Within r²SCAN, a neutral Sr vacancy (next to 8 Ag and 4 Si) in SrAgSi (I-4m2) (30-atom cell, from the pure elements) is found to have an E_form of 3.09 eV.

Within PET-MAD-S 1.6 (machine-learned potential), neutral tin on the calcium site (Sn_Ca) in AgCa2Ga6Sn (P-4m2) (30-site supercell, all Δμ = 0 relative to the elemental phases) is found to have an E_form of 2.87 eV.

A neutral iron vacancy defect (Vac_Fe) in quadruple perovskite CdCu3Fe4O12 (40-site supercell, all Δμ = 0 relative to the elemental phases) was studied in r²SCAN, where its E_form equals 5.43 eV.

Within r2SCAN+D3(BJ), a neutral selenium vacancy defect (Vac_Se) (site 2 of 5) in Hf4Se10Ta (P-3m1) (45-site supercell, all Δμ = 0 relative to the elemental phases) is found to have an E_form of 4.13 eV.

Within LDA, neutral rhodium on the platinum site (Rh_Pt) in Mg5PtRh2 (Pbam) (32-site supercell, all Δμ = 0 relative to the elemental phases) (remark: doubtful: it includes the strain energy of another functional's geometry) is found to have an E_form of 0.84 eV.

Within HSE06, neutral phosphorus on the copper site (P_Cu) (7-fold site) in Cu6La2P3 (P31m) (33-site supercell, all Δμ = 0 relative to the elemental phases) (remark: doubtful: it includes the strain energy of another functional's geometry) is found to have an E_form of 0.47 eV.

Within PET-OMat-S (machine-learned potential), neutral aluminum on the indium site (Al_In) in Al2AsIn2P3 (Cmm2) (32-site supercell, all Δμ = 0 relative to the elemental phases) is found to have an E_form of -0.70 eV.

The neutral strontium self-interstitial (Sr_i) in GeIn7Sr2 (P-4m2) (30-site supercell, all Δμ = 0 relative to the elemental phases) was studied in PET-MAD-S 1.6 (machine-learned potential), where its E_form equals 2.82 eV.

A neutral As vacancy (site 3 of 3) in In3Ga3N2As4 (Cm) (36-atom cell, from the pure elements) was studied in HSE06 (remark: doubtful: it includes the strain energy of another functional's geometry), where its E_form equals 3.07 eV.

Within MACE-MPA-0 (machine-learned potential), a neutral Pd vacancy (next to 2 Ir and 10 Pd) in IrPd7 (Fm-3m) (32-atom cell, Ir-rich) is found to have an E_form of 1.39 eV.

Within SOGGA, neutral hydrogen at an interstitial site (H_i) in Ag6O8Te (R-3) (30-site supercell, all Δμ = 0 relative to the elemental phases) (remark: doubtful: it includes the strain energy of another functional's geometry) is found to have an E_form of -0.42 eV.

Within MACE-MPA-0 (machine-learned potential), a neutral lanthanum vacancy defect (Vac_La) (14-fold site) in La2O (P4/mmm) (24-atom cell, La-rich growth conditions) is found to have an E_form of 1.65 eV.

Within HSE06, a neutral N-on-C antisite in Ti3NbC2N2 (Cmmm) (32-atom cell, from the pure elements) (remark: doubtful: it includes the strain energy of another functional's geometry) is found to have an E_form of -1.22 eV.

Within PBEsol, a neutral cadmium vacancy defect (Vac_Cd) in CdFRaSb (P4/nmm) (32-site supercell, all Δμ = 0 relative to the elemental phases) (remark: doubtful) is found to have an E_form of 1.06 eV.

Neutral gallium on the hafnium site (Ga_Hf) in Co2Ga4Hf3 (P3) (27-site supercell, all Δμ = 0 relative to the elemental phases) was studied in PBEsol, where its E_form equals 1.72 eV.

Within SCAN, a neutral sulfur vacancy defect (Vac_S) (site 1 of 3) in CaPb4S5 (Immm) (30-site supercell, all Δμ = 0 relative to the elemental phases) (remark: doubtful: it includes the strain energy of another functional's geometry) is found to have an E_form of 3.06 eV.

Within HSE06, a neutral platinum vacancy defect (Vac_Pt) (site 3 of 3) in Ga3PdPt4Sr2 (P-4m2) (30-site supercell, all Δμ = 0 relative to the elemental phases) (remark: doubtful: it includes the strain energy of another functional's geometry) is found to have an E_form of 0.79 eV.

Neutral palladium on the hafnium site (Pd_Hf) in Hf2MgPd9 (P4/mmm) (24-site supercell, all Δμ = 0 relative to the elemental phases) was studied in MACE-MPA-0 (machine-learned potential), where its E_form equals 3.62 eV.

A neutral hafnium vacancy defect (Vac_Hf) in a sheet of Hf2S2Se4Zr (27-site supercell, all Δμ = 0 relative to the elemental phases) was studied in PBEsol (remark: doubtful: the cell, or its vacuum, may be too small for this result), where its E_form equals 7.25 eV.

A neutral indium vacancy defect (Vac_In) (site 3 of 6) in GaIn6Se3Te4 (Cm) (42-site supercell, all Δμ = 0 relative to the elemental phases) was studied in PBEsol, where its E_form equals 0.14 eV.

Within PBEsol, the neutral lanthanum self-interstitial (La_i) in Ag3LaSb2 (P-3m1) (36-site supercell, all Δμ = 0 relative to the elemental phases) is found to have an E_form of 3.50 eV.

Within HSE06, a neutral sulfur vacancy defect (Vac_S) (site 1 of 4) in PtS6Sn3Te2 (Cm) (24-site supercell, all Δμ = 0 relative to the elemental phases) is found to have an E_form of 1.61 eV.

A neutral Bi vacancy in Sr2AlBiO6 (P21/c) (40-atom cell, from the pure elements) was studied in PBEsol (remark: doubtful: two programs disagree under PBEsol), where its E_form equals 9.17 eV.

Within r²SCAN, neutral zinc on the calcium site (Zn_Ca) in ordered CaMg0.5Zn1.5 (P63/mmc) (36-site supercell, all Δμ = 0 relative to the elemental phases) is found to have an E_form of 0.76 eV.

Neutral lithium at an interstitial site (Li_i) in perovskite CaCsH3 (40-site supercell, all Δμ = 0 relative to the elemental phases) was studied in r2SCAN+D4 (remark: doubtful: it includes the strain energy of another functional's geometry), where its E_form equals 1.21 eV.

A neutral nitrogen vacancy defect (Vac_N) (site 1 of 8) in HfN8Nb5Ta2 (P1) (32-site supercell, all Δμ = 0 relative to the elemental phases) was studied in r²SCAN, where its E_form equals 3.03 eV.

A neutral gallium vacancy defect (Vac_Ga) (site 1 of 3) in BGa3N3P (P3m1) (32-site supercell, all Δμ = 0 relative to the elemental phases) was studied in PBEsol, where its E_form equals 5.90 eV.

Within PBEsol, neutral antimony on the indium site (Sb_In) (site 2 of 3) in AlIn5Sb6 (P-4m2) (24-site supercell, all Δμ = 0 relative to the elemental phases) is found to have an E_form of 1.44 eV.

Within HSE06, a neutral oxygen vacancy defect (Vac_O) (next to 3 Sn and 1 Zn) in O3Sn2Zn (Pmmn) (24-site supercell, all Δμ = 0 relative to the elemental phases) (remark: doubtful: it includes the strain energy of another functional's geometry) is found to have an E_form of 3.53 eV.

A neutral titanium vacancy defect (Vac_Ti) in Cu4Si2Ti3 (P-62m) (27-site supercell, all Δμ = 0 relative to the elemental phases) was studied in r²SCAN, where its E_form equals 3.07 eV.

Within rMS-RPBEl, neutral hydrogen at an interstitial site (H_i) in Ag8Ni (I4/mmm) (27-site supercell, all Δμ = 0 relative to the elemental phases) (remark: doubtful: it includes the strain energy of another functional's geometry) is found to have an E_form of 0.34 eV.

A neutral P vacancy (site 3 of 3) in Ga8P6AsSb (Amm2) (32-atom cell, from the pure elements) was studied in HSE06 (remark: doubtful: it includes the strain energy of another functional's geometry), where its E_form equals 3.88 eV.